Within DFT (LDA), anatase (titanium dioxide) (under uniaxial strain of -2% in the [001] direction) is found to have a lowest ω_opt(Γ) (< 0 if imaginary) of 154.6 cm-1. rock-salt yttrium monoselenide (#225) ((001) in-plane biaxial strain of +2.4%) was studied in MACE-MPA-0 (machine-learned potential), where its lowest ω_opt(Γ) (< 0 if imaginary) equals 145.0 cm-1. Within GFN1-xTB (tight binding), ordered InP₀.₄As₀.₆ (#8) is found to have a lowest ω_opt(Γ) (< 0 if imaginary) of 24.72 cm-1. Within PET-OMat-S (machine-learned potential), wurtzite aluminum phosphide is found to have a lowest ω_opt(Γ) (< 0 if imaginary) of 102.9 cm-1. Within revPBE, AlB2 (P6/mmm) is found to have a lowest ω_opt(Γ) (< 0 if imaginary) of 282.1 cm-1. Within MACE-MPA-0+D3(BJ) (machine-learned potential), chalcopyrite silver indium selenide (#122) is found to have a lowest ω_opt(Γ) (< 0 if imaginary) of 16.04 cm-1. InAl2BP4 (P3m1) (-0.75% uniaxial strain along [0001]) was studied in DFT-r2SCAN, where its lowest ω_opt(Γ) (< 0 if imaginary) equals 55.92 cm-1. TiAlN₂ (#123) was studied in MACE-MPA-0 (machine-learned potential), where its lowest ω_opt(Γ) (< 0 if imaginary) equals 200.6 cm-1.